| Formula | Space group | System | Theory | Remark | Result |
|---|---|---|---|---|---|
| the gas-phase ligand exchange SiH2I2 + SiH(CH3)3 → SiH3I + SiI(CH3)3 | - | - | ωB97X-D3(BJ) | - | entropy of activation at 298 K and 1 bar (singlet pathway, from separated reactants) -163.8 J/(mol K); change in zero-point energy on going from the free reactants to the singlet transition state 3.3 kJ/mol |
| abstraction by CF3 in the gas phase, Al(CH3CH(CH3)O)(CH3)2 + CF3 → Al(CH3CH(CH2)O)(CH3)2 + CHF3 | - | - | r2SCAN-D4//ωB97X-D3(BJ) | - | enthalpy change from reactants to products at 298 K -12.0 kJ/mol |
| orthorhombic perovskite PbZrO3 | Pbam | selenium-on-oxygen substitution, 4f site with 2 Zr neighbours at a mean 2.05 Å | HSE06 | - | d_min(Se–O), q = +6 1.73 angstrom; selenium displacement from the lattice site in the +6 charge state 1.98 angstrom; d_min(Se–Zr), q = 0 2.52 angstrom; selenium displacement from the lattice site in the 0 charge state 0.05 angstrom; d_min(Se–Zr), q = -4 2.59 angstrom; selenium displacement from the lattice site in the -4 charge state 0.22 angstrom |
| zinc-blende Si0.5Ge0.5 | - | cadmium-on-silicon substitution, an ordered alloy, charge -1, spin 1/2, about Cs symmetry, nucleus: Cd with 4 Ge at 2.51 to 2.63 Å, part of the defect, 2.63 Å from the atom with the most spin | HSE06 | sensitive to the k-mesh | site spin magnetisation (Voronoi-cell integration) 0.106 electrons; s-projected spin magnetization within the atom's PAW sphere -0.003 electrons; integrated p spin density inside the atomic PAW sphere 0.056 electrons; d-projected spin magnetization within the atom's PAW sphere 0.013 electrons; f-orbital spin population in the atom's PAW sphere 0.001 electrons |
| monoclinic HfO2 | P2_1/c | tantalum-on-hafnium substitution neighboring a barium-on-hafnium substitution, μ_tot(q = 0) = 1 μB, μ_tot(q = -1) = 0 μB, q = -1 in a metastable atomic configuration | r2SCAN | one charge is never the lowest (negative U); such barriers missed their lab check, and real ones can be far lower | classical e⁻ capture barrier (CCD curve crossing, q_initial = 0) 0.90 eV |
| amorphous InGaZnO4 | - | reaction Zn-O + CH3OH → Zn-OCH3 + H-O of one molecule with one Zn-O bond, at one 1.95 Å bond picked as typical, with the attacked Zn bonded to 4 O, and the leaving O to 2 Zn and 2 In at angles of 93°, 93° and 127° to the bond | r2SCAN+rVV10 | this method missed its lab check on reaction energies; a learned potential made the glass; other bonds change too; the search is unsure in glasses with a metal; the molecule falls apart with no barrier; the attacked bond doesn't fully break; includes a lasting rearrangement of the glass | ΔG_rxn (25 °C, each gas at 1 bar) 3.09 eV; ΔG_rxn (400 °C, each gas at 1 bar) 3.85 eV; ΔG_rxn (900 °C, each gas at 1 bar) 4.83 eV |
| a single Co adatom on Mo(110) with Zn in a quarter of its top layer | - | - | transition-state theory on PBEsol with r2SCAN+rVV10's prefactor | not checked against measurements; the added element's arrangement is assumed; the prefactor is assumed, and may be tenfold off | kex per path, adatom ↔ surface atom (T = 25 °C) 0.64 s⁻¹; kex per path, adatom ↔ surface atom (T = 100 °C) 210 s⁻¹; kex per path, adatom ↔ surface atom (T = 250 °C) 160000 s⁻¹; kex per path, adatom ↔ surface atom (T = 400 °C) 6.4e+06 s⁻¹ |
| Si vacancy near the interface of nitrided SiO2 on Si(110) | - | d = 8.4 Å into Si from interface 1, 4 bonded Si neighbours | TASK | one site in one model; one charge is only metastable; the same calculation in HSE06 missed its lab check | E(+2/+1) − EV, with EV of Si -0.37 eV; E(+1/0) − EV, with EV of Si -0.15 eV |
| added In atom in a-Ru70Ta30 | - | geometry-optimized from the largest cavities, site average | r2SCAN | a learned potential made the glass | atoms-in-molecules (AIM) charge on In at the saddle of the easiest diffusion jump 0.34 e; atomic volume of In from Bader analysis, saddle point of the easiest hop 15.9 Å3; μ(In) at the saddle point, lowest-barrier hop 0 μ_B; minimum In–neighbour separation at the saddle point of the most facile hop 2.60 angstrom |
| excess nitrogen atom in a-TaC | - | single-cell result, most stable binding site, local environment Ta 2.09, 2.10, 2.21, 2.23, 2.45 Å, without zero-point energy | PBEsol on rescaled r2SCAN geometries | not checked against measurements; the glass itself settled at a site, which makes this unsure; a cell of the glass isn't fully settled; a most stable site has a host atom moved to another place, and a lower one may have been missed; a learned potential made the glass | solution energy per atom at the energetically most favourable site, relative to N2(g) -2.51 eV |
| amorphous oxide of In and Zn in the atomic ratio 5:1 | - | Zn atom (bonded to 4 O; 3.56 Å from the defect) at interstitial H (charge -1; as H on metal; nearest metals In at 1.9 Å, In at 1.9 Å, In at 2.3 Å, In at 3.0 Å and Zn at 3.6 Å) | LAK on r2SCAN geometries | such values missed their lab check; a learned potential made the glass; usually not the lowest form at this charge | ⁶⁷Zn NQCC (C_Q) 24.5 MHz |
| amorphous Ga-Zn oxide (Ga:Zn = 1:5) | - | O atom (bonded to 4 Zn; 3.82 Å from the defect) at interstitial H (charge -1; as a hydroxyl; nearest metals Zn at 2.2 Å, Zn at 2.4 Å, Zn at 2.4 Å, Zn at 2.4 Å and Zn at 2.8 Å) | r2SCAN | not checked against measurements; a learned potential made the glass; it may ionize in a larger cell; metals trap two of the electrons, and in HSE06 such forms are almost never as stable as charge +1; includes a lasting rearrangement of the glass; without the cell's charged background, about 0.2 eV higher per unit of positive charge; with the core hole its sign may differ | O 1s BE shift (initial state only) vs. mean O BE of the defect-free film -0.02 eV; ΔEB(O 1s, initial state) with respect to the same site in the defect-free cell 0.15 eV |
| amorphous mixed oxide of indium, gallium and zinc in the atomic proportions 4:1:1 | - | O atom (bonded to 2 In and 1 Ga at 1.89 to 2.14 Å), defect-free, melt-quenched sample 5 | HSE06 on r2SCAN geometries | such values missed their lab check; a learned potential made the glass | ¹⁷O C_Q 5.15 MHz |
| gaseous BCl(OH)2 | - | name: chlorodihydroxyborane | binary-encounter-Bethe (BEB) theory on G0W0 levels//ωB97X-D3(BJ) | not checked against measurements | electron kinetic energy at the ionisation cross-section peak (E_peak) 84 eV |
| HBr adsorbate on NH2-modified α-cristobalite SiO2(101) (NH2: 4.9 nm⁻²) | - | not dissociated, surface concentration 0.61E14 cm-2 | r2SCAN+rVV10 | not checked against measurements; the surface is metastable, as it has a lower form; at best metastable, as a reacted form is lower in r2SCAN+rVV10 | adsorption energy E_ads (negative = exothermic) -0.43 eV |
| Si2N2O | Cmc21 | N on O's site next to N on O's site, charge +1, spin 1/2, about Cs symmetry, nucleus: N with 3 Si at 1.70 to 1.73 Å, 2.75 Å from the atom with the most spin, mean of 2 alike | r2SCAN on HSE06 geometries | - | ¹⁴N nuclear quadrupole coupling constant -2.20 MHz; site spin magnetisation (Voronoi-cell integration) 0.018 electrons |
| amorphous oxide of Ga and Zn in the atomic ratio 2:1 | - | O atom (neighbours Ga at 1.82 Å (which has 4 O), Ga at 1.95 Å (5 O), Zn at 1.98 Å (4 O)), pristine structure from quench run 4, 1 eV line broadening, absolute energy scale set by the measured peak of ZnO | LAK with a full core hole on r2SCAN geometries | such values missed their lab check; a learned potential made the glass | leading-edge position of the O K-edge XAS at σ_abs = 0.25 Mb 532.06 eV; spectral centroid Ec of the oxygen K-edge absorption in the range 528 to 548 eV 538.75 eV; O K-edge XANES peak energy (peak 1 of 2) 533.9 eV; energy of the 2nd of 2 maxima in the oxygen K-edge X-ray absorption spectrum 541.3 eV |
| amorphous In-Ga-Zn oxide (In:Ga:Zn = 5:1:6) | - | O atom (bonded to 2 In and 2 Zn; 2.76 Å from the defect) at interstitial H (charge +1; as a hydroxyl; nearest metals Zn at 2.4 Å, In at 2.5 Å, In at 2.6 Å, In at 2.7 Å and In at 3.0 Å) | r2SCAN | not checked against measurements; a learned potential made the glass; the structure isn't a minimum in HSE06; without the cell's charged background, about 0.2 eV higher per unit of positive charge; with the core hole its sign may differ | O 1s BE shift (initial state only) vs. mean O BE of the defect-free film 0.42 eV; ΔEB(O 1s, initial state) with respect to the same site in the defect-free cell 0.26 eV |
| 4H-SiC | - | native carbon interstitial neighboring a magnesium-on-silicon substitution, 4H polytype, charge +1, Cs symmetry, local vibrational mode: the 6th highest of 8, mostly of atoms other than the defect's C and Mg, in a phonon gap | r2SCAN | its lab check passed, but had no case like this | Δω_harm (¹²C→¹³C, one C at 1.52 Å from defect C) -17.8 cm-1 |
| Co(0001) + 14.3 Cl/nm² (adsorbed on the bare surface) | - | removal of one surface atom as CoCl2(g), cell area 0.63 nm² | r2SCAN+rVV10 | not checked against measurements; a rebuilt layer, which a real surface needn't reach; an upper bound | energy required for removal at the least strongly held site found, any ligands being taken from the surface 1.07 eV |
| tetragonal GeO2 | - | tungsten-on-germanium substitution, q = +1, S = 1/2, no electron-phonon scattering, orientational average | PBEsol (partly with r2SCAN force constants) + T-matrix and Boltzmann transport | the same calculation in r2SCAN missed its lab check on dopants that give free carriers; the defect's scattering is probably a little low; leaves out scattering by the defect's spin or reorientation | κL at 300 K with 1 × 10¹⁷ defects/cm³ 44.9 W m⁻¹ K⁻¹; phonon thermal conductivity at 300 K and a defect density of 1 × 10¹⁸ cm⁻³ 44.7 W m⁻¹ K⁻¹; κ_lat(300 K) at a defect concentration of 1×10¹⁹ cm⁻³ 43.1 W m⁻¹ K⁻¹; 300 K lattice thermal conductivity at a defect density of 1E20 cm-3 34.4 W m⁻¹ K⁻¹; 300 K lattice thermal conductivity at a defect density of 1E21 cm-3 17.6 W m⁻¹ K⁻¹ |
| near-interface Zn_Al in an a-Al2O3/a-InGaZn4O7 stack | - | distance to interface 2 = 0.9 Å, in a-Al2O3, O coordination number 5 | HSE06 | one site in one model; the glass itself may hold the carrier; not converged with the cell's size; this method missed its lab check; includes rebonding | vertical CTL (0 → -1) referenced to the VBM of a-InGaZn4O7 2.77 eV; reorganisation energy released in charge state -1 after vertical charge transition from 0 1.79 eV; offset ΔQ of the potential energy minima in the configuration coordinate diagram, 0/-1 5.5 amu^½ Å |
| aqueous [La(C6H5O7)(OH)(H2O)5]⁻ ion | - | square antiprismatic, singlet, ligand bound by 2 carboxyl O, protonated at alcohol O; ligand, in any protonation state: citrate | ωB97M-V/SMD//B3LYP-D4 with 12 explicit outer waters | - | net IAO charge on the outer-sphere waters -0.23 e |
| amorphous In-Ga-Zn oxide (In:Ga:Zn = 2:1:2) | - | O atom (bonded to 1 Ga and 2 Zn; 3.48 Å from the defect) at an O vacancy with one H 3.5 Å away (charge -1; as H on metal; the missing O was bonded to 1 In, 1 Ga and 1 Zn; the metals nearest to the vacant site are Zn at 1.7 Å, In at 1.9 Å, In at 2.4 Å, Zn at 3.3 Å and In at 3.4 Å) | r2SCAN | not checked against measurements; a learned potential made the glass; it may ionize in a larger cell; metals trap two of the electrons, and in HSE06 such forms are almost never as stable as charge +1; without the cell's charged background, about 0.2 eV higher per unit of positive charge; with the core hole its sign may differ | O 1s BE shift (initial state only) vs. mean O BE of the defect-free film -0.17 eV; ΔEB(O 1s, initial state) with respect to the same site in the defect-free cell -0.07 eV |